| Formula | Space group | Case | Theory | Remark | Result |
|---|---|---|---|---|---|
| Al5As3Sb2 | I-4m2 | - | r2SCAN | - | reciprocal of the direction-averaged inverse hole effective mass 0.256 m_e |
| Cd3 Pb1 Te4 | Pmm2, No. 25 | - | r2SCAN | doubtful | average electron effective mass 0.32 m_e |
| Pb1 Si3 | C2/m, No. 12 | - | r2SCAN | - | density of states N(E) averaged over approximately EF ± 0.2 eV 0.059 states/eV per atom |
| Au2 In1 Ta2 | I4/mmm, No. 139 | - | vdW-DF-cx | doubtful: it includes the strain energy of another functional's geometry | E_form 0.00 eV atom⁻¹ |
| Cd1 N2 Ta1 | I4₁/amd, No. 141 | - | PET-MAD-S 1.6 (machine-learned potential) | - | E_form -0.32 eV atom⁻¹ |
| Hf3 O8 Ti1 | C2/m, No. 12 | under biaxial strain of -1.6% in the (001) plane | PBEsol | - | minimum optical phonon frequency ω_min at the Γ point (imaginary modes negative) 69.20 cm-1; direction-averaged optical dielectric constant 5.465; isotropically averaged refractive index n(λ → ∞) 2.338 |
| ZrNb3N4 | Pm-3m | - | r2SCAN | doubtful: the cell and its end members may not have kept one structure | mixing energy relative to ZrN and NbN in the Fm-3m structure 12.31 meV atom⁻¹ |
| Al4 In1 P4 Sb1 | R3m, No. 160 | - | LDA | - | average volume per atom 22.5 Å3/atom |